Q: What does DFT (r2SCAN) give for GaZnNi (Pmmm)?
A: The 450 nm reflectance is 36 %, the 550 nm reflectance is 39 %, the 633 nm reflectance is 54 % and the 650 nm reflectance is 56 %.

Q: What does r²SCAN+rVV10 give for antimony (Cmce)?
A: The product of resistivity and electron mean free path along the least favourable axis is 135 ×10⁻¹⁶ Ω m².

Q: What does DFT (r2SCAN) give for BiPd$_{3}$ (Pmmn)?
A: The modulus of elasticity in shear is 24.5 GPa, the tensile modulus is 69.4 GPa, the Poisson's ratio is 0.42, the density ρ is 12.7 g/cm^3, the bulk modulus B is 137 GPa and the universal anisotropy index A^U is 1.6.

Q: What does r²SCAN+U give for AcCr$_{3}$B$_{4}$O$_{12}$ (R32)?
A: The B 2p PDOS per atom integrated over occupied states is 1.0, the VBM-referenced center of mass of the occupied B 2p partial DOS is -5.21 eV, the O 2p PDOS per atom integrated over occupied states is 4.9 and the VBM-referenced center of mass of the occupied O 2p partial DOS is -3.60 eV.

Q: What does DFT (r2SCAN) give for AlGa$_{6}$Zr (Cmmm)?
A: The unscreened Drude plasma frequency ħω_p is 6.11 eV, the minimum principal-axis bare plasma energy ħω_p,min is 5.17 eV, the position of the lowest plasmon resonance is 14.65 eV, the plasmonic FOM (−Re ε/Im ε) at 633 nm is 0.40, the solar absorptance α$_{s}$ (opaque) is 27 % and the visible light transmission (VLT) through a 10 nm film is 10 %.

Q: What does DFT (r2SCAN) give for lithium iron nitride (Ibam)?
A: The modulus of elasticity in shear is 75.5 GPa, the tensile modulus is 179 GPa, the Poisson's ratio is 0.18, the density ρ is 3.16 g/cm^3, the bulk modulus B is 93.6 GPa and the universal anisotropy index A^U is 0.91.

Task: estimate the DFT (r2SCAN) result for thallium triborate (P2$_{1}$2$_{1}$2$_{1}$).
Answer: energy above hull (E$_{hull}$) 0.0 meV per atom, cohesive energy 6.21 eV/atom, density ρ 4.76 g/cm^3 and E$_{form}$ (SOC) -2.318 eV/atom

Task: estimate the DFT (r2SCAN) result for Zn$_{4}$Cu$_{2}$Sc (I4/mmm) (remark: metallic, and in good metals electrons carry most of the heat).
Answer: bulk/shear modulus ratio 2.12, v$_{l}$ 5.03 km s⁻¹, transverse acoustic velocity 2.71 km s⁻¹, average elastic wave velocity v$_{m}$ 3.02 km s⁻¹, Debye characteristic temperature 371 K and glass limit of κ$_{lat}$ 0.99 W m-1 K-1